Computed values

At the HISS level, Sr replacing Hf (SrHf) in baddeleyite-type HfO$_2$ (overall spin moment 0 μB when the defect charge is 0, 1 μB when it is -1, metastable arrangement when it is 0) (remark: one charge is never the lowest (negative U); the host also self-traps holes; such barriers missed their lab check, and real ones can be far lower) shows a classical thermal barrier for hole capture from the 1D configuration-coordinate model, starting charge state -1 of 0.24 eV.
At the HISS level, the Hf-vacancy pair (HfIn–VO) in GaInO$_4$Zn [#10] (ordered cations, In-site coordination 6 O (2.19 Å mean) and O-site coordination 3 In + 1 Zn (2.12 Å mean), magnetic moment 1 μB at charge +2 and 0 μB at charge +1, metastable structure in charge state +2) (remark: one charge is never the lowest (negative U); the pair isn't bound at some charges; one vibration describes it poorly; such barriers missed their lab check, and real ones can be far lower) shows a classical electron capture barrier at charge +2 from the configuration coordinate diagram of 0.00 eV, an electron capture barrier from Marcus theory (initial charge state +2) of 0.00 eV, a classical thermal barrier for hole capture from the 1D configuration-coordinate model, starting charge state +1 of 0.55 eV and a Marcus barrier height for hole trapping at the defect with charge +1 of 0.52 eV.
At the DFT-HSE06 level, the B-H pair (B$_\text{Si}$–H$_\text{i}$) in alpha-quartz O$_2$Si (total magnetization (μB): 1 for q = -1, 0 for q = -2) (remark: one charge is never the lowest (negative U); it has rearranged away from the named sites; the pair isn't bound at some charges; one vibration describes it poorly; such barriers missed their lab check, and real ones can be far lower) shows a classical electron capture barrier at charge -1 from the configuration coordinate diagram of 0.06 eV, an electron capture barrier from Marcus theory (initial charge state -1) of 0.01 eV and a Marcus barrier height for hole trapping at the defect with charge -2 of 0.72 eV.
At the HISS level, a W interstitial defect (W$_\text{i}$) in c-Si (total magnetization (μB): 1 for q = +1, 0 for q = 0) (remark: from an extrapolated curve; such barriers missed their lab check, and real ones can be far lower) shows a classical thermal barrier for hole capture from the 1D configuration-coordinate model, starting charge state 0 of 0.73 eV.